Formula  Space group  System  Theory  Remark  Result
Sr-doped antipolar orthorhombic Pbca ZrO2 with 6.25% Sr on the cation sites and 3.12% charge-compensating O vacancies on the O sites  -  coherent with the (001) plane of the polar phase at +2% biaxial strain, in its own most stable orientation, one SQS supercell (Zr30Sr2O62)  r2SCAN  not checked against measurements  shortest pseudocubic lattice parameter 5.015 angstrom; middle pseudocubic lattice parameter 5.180 angstrom; longest pseudocubic lattice parameter 5.416 angstrom
bare C-type (bixbyite) In2O3(111)  -  etch step *OH + *OH → *O + H2O(g) (H2O forming from OH and a neighbouring OH; once the site has reacted with 2 HBr), simulation cell of 1.78 nm²  transition-state theory on RPBE//r2SCAN+rVV10  not checked against measurements; the initial surface may have a lower form; the products lie above the transition state  base-10 logarithm of the rate constant k (s⁻¹) for crossing the activation barrier at 25 °C -8.9; base-10 logarithm of the rate constant k (s⁻¹) for crossing the activation barrier at 250 °C 0.5; base-10 logarithm of the rate constant k (s⁻¹) for crossing the activation barrier at 600 °C 5.4
monoclinic HfO2  -  sulfur replacing oxygen paired with interstitial copper, lowest-energy configuration for each charge state  r2SCAN  not checked against measurements  min eig(P_ij), elastic dipole tensor, q = +1, E_F − E_VBM = 0 (positive for expansion) 3.8 eV; middle eigenvalue of the elastic dipole tensor, charge state +1, E_F at the valence band maximum (positive for lattice expansion) 10.7 eV; largest elastic dipole eigenvalue at charge +1, Fermi energy at the valence-band maximum (positive if the lattice expands) 29.1 eV
Ti adatom on freestanding monolayer 2H-WSe2 under 2% biaxial tensile strain  -  -  rev-vdW-DF2  not checked against measurements  ΔH_f for q = 0 with hcp Ti as the reservoir 2.18 eV
breaking of the B–F bond of [BF3-F]⁻(aq) by a water molecule with the aid of HF  -  direct mechanism with no adduct intermediate, 3 additional explicit waters, etchant concentration 1 mol/L  LC-ωPBE-D3(BJ)/SMD//B3LYP-D4  this method missed its lab check; the change with temperature is unreliable  log10 of the Eyring rate constant per bond (s⁻¹) at 80 °C and 1 M etchant -10.8
diamond (C)  -  aluminum on a lattice site paired with beryllium on a lattice site, charge 0, spin 1/2, about Cs symmetry, nucleus: C with 4 C at 1.50 to 1.55 Å, 1.5 Å from the atom with the most spin  r2SCAN on HSE06 geometries  -  Voronoi atomic spin population ρ 0.000 electrons
CHCHCCHCHCHC* dissociation into CCHCHCHC* and C2H2* on Rh(100)  -  -  r2SCAN+rVV10//rev-vdW-DF2  the same calculation in rev-vdW-DF2 missed its lab check  activation energy from the adsorbed reactant 1.15 eV
Si(100)-(2×1):H (one H per dimer atom)  -  reaction Si-H* + Ta(OEt)5 → Si-Ta(OEt)4* + EtOH (ligand exchange on a hydrogen-ended surface), in-plane supercell area of 1.18 nm²  HSE06-D3(BJ)//r2SCAN+rVV10  not checked against measurements  adsorption energy E_ads of the reactant (negative = exothermic) -0.99 eV; energy of the separated products relative to the separated reactants 0.03 eV; ΔE_rxn from separated reactants to products still adsorbed on the surface -0.46 eV; ΔE for desorption of the volatile product 0.49 eV
reaction SiH4* + F* → SiH3* + HF* on Si-terminated PtSi(011) (axes b < a < c) precovered with 5.1 F per nm²  -  in-plane cell area 1.58 nm²  r2SCAN+rVV10//rev-vdW-DF2  the same calculation in rev-vdW-DF2 missed its lab check on clean surfaces' barriers; the barrier may be too high, as the path starts above the reactants' lowest state  E_TS − E(separately adsorbed products) 1.59 eV; difference in gas-referenced transition-state energy between the covered and clean surfaces (covered − clean) 1.21 eV
PbF2 (bulk)  Fm-3m  etch reaction PbF2(s) + 2 NH3(g) → PbF2(NH3)2(g)  r2SCAN+rVV10  -  overall reaction energy per removed atom 0.91 eV
amorphous mixed oxide of indium, gallium and zinc in the atomic proportions 1:1:2  -  O atom (neighbours Ga at 1.86 Å (which has 3 O), Zn at 2.01 Å (4 O), Zn at 2.04 Å (4 O), Zn at 2.06 Å (4 O); H at 2.14 Å; 2.14 Å from the defect) at an O vacancy with one H 3.4 Å away (charge 0; as H on metal; the missing O was bonded to 2 Ga and 1 Zn; the metals nearest to the vacant site are Ga at 1.3 Å, Ga at 2.0 Å, Zn at 2.6 Å, Zn at 3.1 Å and Zn at 3.4 Å)  r2SCAN  not checked against measurements; a learned potential made the glass; this form is never the stable one in HSE06  isotropic hyperfine interaction constant of the ¹⁷O nucleus -44.3 MHz; ¹⁷O hyperfine tensor eigenvalue closest to zero -31.1 MHz; ¹⁷O hyperfine coupling A_yy (intermediate-magnitude principal value) -31.4 MHz; largest-magnitude principal value of the ¹⁷O hyperfine tensor -70.6 MHz
gaseous GeH2Br  -  name: bromogermyl radical  binary-encounter-Bethe (BEB) theory on Hartree-Fock orbitals with an ωB97M-V threshold  this method missed its lab check  maximum of the total ionization cross section σ_ion(E) for electron collisions 8.47 Å²
ordered Hf0.5Zr0.5O2  #7  yttrium replacing hafnium paired with interstitial hydrogen, polar orthorhombic phase, Hf and Zr in alternate (001) planes, charge -1, spin 1/2, about C1 symmetry, nucleus: Zr with 7 O at 2.03 to 2.30 Å, 3.55 Å from the atom with the most spin  r2SCAN on HSE06 geometries  not checked against measurements; this charge is never the stable one; the sign means little, as η is near 1  ⁹¹Zr nuclear quadrupole coupling constant (NQCC) 21.0 MHz
gas-phase dissociative ionization e⁻ + ScCp2(SiH3) → ScCp(SiH3) + Cp⁺ + 2 e⁻  -  -  B2GP-PLYP-D3(BJ)//ωB97X-D3(BJ)  not checked against measurements  thermodynamic threshold energy at 0 K 12.92 eV
a-InGaO (In:Ga = 1:5)  -  O atom (bonded to 2 In and 1 Ga; 2.55 Å from the defect) at an O vacancy holding one H (charge +1; as H on metal; the missing O was bonded to 1 In and 2 Ga; nearest metals Ga at 1.7 Å, In at 2.1 Å, Ga at 2.3 Å, Ga at 3.2 Å and Ga at 3.4 Å)  r2SCAN  such values missed their lab check; a learned potential made the glass  C_Q(¹⁷O) 3.82 MHz; asymmetry η_Q of the quadrupole coupling tensor 0.46
wurtzite ZnO  -  antimony replacing zinc, spin-polarized, total moment 0 μB at charge state +3 and 1 μB at charge state +2, not the lowest-energy structure but a metastable one at charge state +2  DD-r2SCAN  one charge is never the lowest (negative U); such barriers missed their lab check, and real ones can be far lower  ΔE_b for hole capture, q = +2 (classical, from potential energy curves along the configuration coordinate) 0.26 eV
rhombohedral Sb2Te3  R-3m  Ca on Sb's site, in the growth that favours it most, with chemical potentials relative to the elements of -3.83 eV for Ca and -0.33 eV for Sb  r2SCAN+rVV10 with HSE06 band edges  an unsure finite-size correction; not checked against measurements  formation energy E_f of the defect with charge -1 for a Fermi level at the top of the valence band 0.36 eV; defect formation energy E^f for a mid-gap Fermi level 0.15 eV
sublimation In2(dmae)2(Me)4(s) → In2(dmae)2(Me)4(g)  -  molecular crystal, space group Pna21  r2SCAN+rVV10//rev-vdW-DF2  the same calculation in rev-vdW-DF2 missed its lab check on differences between like compounds  static sublimation energy without vibrational contributions 127.3 kJ mol⁻¹; Δ_subH at 298 K 122.8 kJ mol⁻¹
the first transition state in the aqueous cleavage of the Ge-Si bond of GeH(OH)2-SiH3 (a cluster model of SiGe) by HF with H3O⁺  -  3 further explicit waters, etchant at 1 mol/L, its parts already together, associative path; at this point: Ge-F forms and 2 H transfers  B3LYP-D4/C-PCM  -  germanium–silicon separation along the bond to the leaving group 2.388 angstrom; imaginary frequency (absolute value) 170 cm^-1; r(Ge–F, forming) 2.244 angstrom; angle between the forming bond and the leaving-group bond 82 degrees
gas-phase oxidative addition of CH4 at Ru(cod)(CO)2 to form RuH(CH3)(cod)(CO)2  -  cod: 1,5-cyclooctadiene  PBE0-D3(BJ)//ωB97X-D3(BJ)  the same calculation in ωB97M-V missed its lab check on activation energies  298 K activation enthalpy for the singlet channel measured from the separated-reactant asymptote 60.9 kJ mol⁻¹
α-cristobalite SiO2(101) with 4.9 single silanols per nm²  -  surface O atom (bonded to H and Si, and to V of the adsorbate; 0.2 Å below the adsorbate-free surface's top heavy atom) beside the adsorbed product of the step O-VOCl2* + H → O-VOCl* + HCl (earlier: VOCl3 binds at O-H and loses Cl as HCl), coverage 0.61 per nm²  r2SCAN+rVV10  the product may have lower forms  O-H bond distance 0.97 angstrom; O-Si bond distance 1.69 angstrom; O–V bond length to the adsorbate 2.06 angstrom
zincblende GaAs  #216  hafnium replacing gallium, charge 0, spin 1/2, about D2 symmetry, nucleus: Hf with 4 As at 2.58 to 2.59 Å, part of the defect and with the most spin  r2SCAN on HSE06 geometries  hardly checked against measurements for such a metal; another electronic state than HSE06's; the orbital term is left out, and may be large; the isotropic part lacks core polarization  Hf-177 isotropic HFCC 32.7 MHz; axial part (A∥ − A_iso)/2 of the ¹⁷⁷Hf hyperfine tensor 6.81 MHz
cristobalite-like GeSe2  I-42d  Li on Ge's site  r2SCAN+rVV10  this charge state isn't settled  nearest-neighbour Li–Se distance, charge state +3 2.59 angstrom; distance of the Li atom from the lattice site, charge +3 2.54 angstrom; nearest-neighbour Li–Se distance, charge state +2 2.54 angstrom; distance of the Li atom from the lattice site, charge +2 2.55 angstrom; nearest-neighbour Li–Se distance, charge state +1 2.59 angstrom; distance of the Li atom from the lattice site, charge +1 2.15 angstrom
clean (10-10) surface of AlN  -  surface N atom (bonded to 3 Al, and to Si of the adsorbate; 0.1 Å above the adsorbate-free surface's top heavy atom) beside reacted SiH3(NMe2) (split into C2H8NSi (on Al and N) and H (on Al)), coverage 1.08 × 10¹⁴ cm⁻²  PBEsol ΔSCF on r2SCAN+rVV10 geometries  its lab check passed, but had no case like this; other products may be lower  N 1s core ionization energy (relative to the vacuum level of the surface with no adsorbate, calibrated using one experimental peak) 402.26 eV; N 1s relative binding energy (substrate line set to zero) 0.90 eV